Within r2SCAN, Cu2HgSnTe3Se (Cm) is found to have a shear modulus of 21 GPa and a Young's modulus of 55 GPa.
Ru<sub>2</sub>NaO<sub>4</sub> (Pnma) was studied in r2SCAN, where its shear modulus equals 70 GPa and its Young's modulus equals 186 GPa.
Ba4SnS5 (R-3m) was studied in r2SCAN+rVV10, where its shear modulus equals 26 GPa and its Young's modulus equals 66 GPa.
Al<sub>2</sub>CoFe<sub>4</sub> (R-3m) was studied in r2SCAN, where its shear modulus equals 80 GPa and its Young's modulus equals 205 GPa.
Within r2SCAN+rVV10, MnBa<sub>2</sub>Te<sub>3</sub> (Pnma) is found to have a shear modulus of 18 GPa and a Young's modulus of 46 GPa.
VIrO<sub>5</sub> (Pnma) was studied in r2SCAN+U, where its shear modulus equals 50 GPa and its Young's modulus equals 128 GPa.
Within r2SCAN, Cu<sub>2</sub>LaGe<sub>2</sub> (I4/mmm) is found to have a shear modulus of 57 GPa and a Young's modulus of 144 GPa.
W<sub>16</sub>CaBa<sub>7</sub>O<sub>48</sub> (C2/m) was studied in r2SCAN+U, where its shear modulus equals 33 GPa and its Young's modulus equals 88 GPa.
Within r2SCAN, Al<sub>3</sub>Co<sub>4</sub>Ge (Pmmm) is found to have a shear modulus of 115 GPa and a Young's modulus of 286 GPa.
Nb<sub>3</sub>SbTe<sub>3</sub> (P2<sub>1</sub>/m) was studied in r2SCAN+rVV10, where its shear modulus equals 38 GPa and its Young's modulus equals 96 GPa.
Within r2SCAN, Ir<sub>3</sub>Ge (I4/mcm) is found to have a shear modulus of 118 GPa and a Young's modulus of 313 GPa.
Measurements on TeO2 (amorphous) find a shear modulus of 20.6 GPa (298 K, ultrasonic) and a Young's modulus of 50.7 GPa (298 K, ultrasonic). Within r2SCAN+rVV10, TeO<sub>2</sub> (P2<sub>1</sub>2<sub>1</sub>2<sub>1</sub>) is found to have a shear modulus of 34 GPa and a Young's modulus of 76 GPa.
Within r2SCAN, AlGa<sub>7</sub>Si<sub>8</sub>O<sub>28</sub> (P1) is found to have a shear modulus of 73 GPa and a Young's modulus of 185 GPa.
SnV<sub>5</sub> (Cmmm) was studied in PBEsol, where its shear modulus equals 75 GPa and its Young's modulus equals 197 GPa.
Fe15GaGe4 (P4/mmm) was studied in r2SCAN, where its shear modulus equals 72 GPa and its Young's modulus equals 188 GPa.
Within r2SCAN+rVV10, InAg<sub>2</sub>CsS<sub>3</sub> (P2<sub>1</sub>/c) is found to have a shear modulus of 16 GPa and a Young's modulus of 42 GPa.
In<sub>4</sub>Pd<sub>10</sub>Mn<sub>5</sub>Sb (R-3m) was studied in r2SCAN, where its shear modulus equals 32 GPa and its Young's modulus equals 88 GPa.
Hf<sub>3</sub>Ba<sub>4</sub>S<sub>10</sub> (I4/mmm) was studied in r2SCAN+rVV10, where its shear modulus equals 39 GPa and its Young's modulus equals 99 GPa.
PdSr<sub>3</sub>Ge<sub>3</sub> (C2/m) was studied in r2SCAN+rVV10, where its shear modulus equals 30 GPa and its Young's modulus equals 74 GPa.
Ir<sub>5</sub>Th<sub>2</sub>B<sub>4</sub> (Fmmm) was studied in r2SCAN, where its shear modulus equals 125 GPa and its Young's modulus equals 321 GPa.
Within r2SCAN+rVV10, Zn<sub>2</sub>Mg<sub>6</sub>Sr (P4/mmm) is found to have a shear modulus of 17 GPa and a Young's modulus of 44 GPa.
In2SeS2 (Cc) was studied in r2SCAN, where its shear modulus equals 14 GPa and its Young's modulus equals 35 GPa.
Within r2SCAN+rVV10, SnGaCuSe<sub>4</sub> (I-4) is found to have a shear modulus of 24 GPa and a Young's modulus of 61 GPa.
Within r2SCAN, ordered Hf<sub>0.2</sub>Zr<sub>0.8</sub>N (R-3m) is found to have a shear modulus of 163 GPa and a Young's modulus of 403 GPa.
Within r2SCAN, Ga<sub>4</sub>Co (Im-3m) is found to have a shear modulus of 50 GPa and a Young's modulus of 128 GPa.
Be<sub>2</sub>IrCo (Fm-3m) was studied in r2SCAN, where its shear modulus equals 116 GPa and its Young's modulus equals 292 GPa.
In<sub>3</sub>Ag<sub>4</sub>Na<sub>2</sub> (P-3m1) was studied in r2SCAN, where its shear modulus equals 14 GPa and its Young's modulus equals 38 GPa.
Within r2SCAN+rVV10, BiIn<sub>2</sub>Sb (P-4m2) is found to have a shear modulus of 19 GPa and a Young's modulus of 50 GPa.
In3GaP4 (I-42m) was studied in r2SCAN, where its shear modulus equals 39 GPa and its Young's modulus equals 99 GPa.
Y<sub>5</sub>BTe<sub>4</sub> (I4/m) was studied in r2SCAN+rVV10, where its shear modulus equals 39 GPa and its Young's modulus equals 97 GPa.
Within r2SCAN+rVV10, CaCoOS (P63mc) is found to have a shear modulus of 38 GPa and a Young's modulus of 99 GPa.
Within PBEsol, ZrPdSi (Pnma) is found to have a shear modulus of 100 GPa and a Young's modulus of 253 GPa.